Q: What does DFT (PBEsol) give for FeW intermetallic (P4/mmm, #123) (3 + 3 superlattice)?
A: The ρ × λ (directional average) is 9.935 10⁻¹⁶ Ω m², the ρ_0λ within the basal plane is 9.525 10⁻¹⁶ Ω m² and the product of resistivity and electron mean free path along the c direction is 10.87 10⁻¹⁶ Ω m².